First-principles data

DFT (r2SCAN) run on interstitial C at the asymmetric 52.2° grain boundary (3 -4 0)/(2 -11 10) (Σ75) in bcc Mo, site ranked 133 of 140 from the most stable by a learned potential, 0.67 solute atoms per nm² finished: smallest distance between an carbon atom and any molybdenum atom = 1.94 Å, C solute Bader net charge = -1.54 e, Voronoi volume of the C solute = 9.3 Å^3